Simulation summary

When AsCaClZn in R-3m is calculated with rVV10, the electron effective mass is 0.12 m_e.
When TiO2 (anatase, I41/amd) is measured, the electron mass is 1 m_e (single crystal). When TiO2 in P63/mmc is calculated with r2SCAN, the electron effective mass is 1.03 m_e.
We ran MS2 on N5Sc4Y in I4/m (remark: doubtful) and found that its electron effective mass is 0.22 m_e.
When Br4Cl2Rb2Ti in I4/mmm is calculated with r2SCAN (remark: doubtful), the electron effective mass is 2.08 m_e.
When K4In4As3P in P1 is calculated with HSE06 (remark: doubtful), the electron effective mass is 0.20 m_e.
When S7Se in P1 is calculated with HSE03, the electron effective mass is 0.70 m_e.
We ran LDA+U on AuMnO3 in P21/m (remark: not the ground state) and found that its electron effective mass is 1.13 m_e.
When Ag2BeSe4Si in I-4 is calculated with PBEsol, the electron effective mass is 0.14 m_e.
When CaRb2SSe3Zn2 in Cm is calculated with LDA, the electron effective mass is 0.21 m_e.
When Ag3Hg2In3Te4Se4 in P2 is calculated with HISS, the electron effective mass is 0.09 m_e.
We ran PBEsol on AsBa2MgSb in Cmc21 and found that its electron effective mass is 0.36 m_e.
We ran r2SCAN on Bi3O6Sb in Pc and found that its electron effective mass is 0.75 m_e.
We ran PBEsol on CdSTe3Zn3 in Pmm2 and found that its electron effective mass is 0.09 m_e.
We ran PBEsol on As4CaMg5 in P-3m1 and found that its electron effective mass is 0.35 m_e.
When InGaSSe in Cm is calculated with r2SCAN+D4, the electron effective mass is 0.27 m_e.
We ran r2SCAN on BaO6RuV in P312 (remark: not the ground state; doubtful) and found that its electron effective mass is 1.43 m_e.
When CuP2BiSe6 in R-3 is calculated with rev-vdW-DF2, the electron effective mass is 0.16 m_e.
When Na3AsS4 in Pmn21 is calculated with LDA, the electron effective mass is 0.52 m_e.
We ran PBEsol on Cd2CuGaS4 in I-42m and found that its electron effective mass is 0.10 m_e.
When As9Cs2Mg12Rb in Cmmm is calculated with PBEsol, the electron effective mass is 0.34 m_e.
We ran r2SCAN on Br3FrMn in P63/mmc (remark: not the ground state) and found that its electron effective mass is 1.51 m_e.
We ran HSE06+D3 on AsCoO4 in C2/m and found that its electron effective mass is 1.10 m_e.
We ran LDA on SrAu2SnSe4 in I222 (remark: doubtful) and found that its electron effective mass is 0.36 m_e.
We ran r2SCAN on BPSe4 in I-4 and found that its electron effective mass is 1.09 m_e.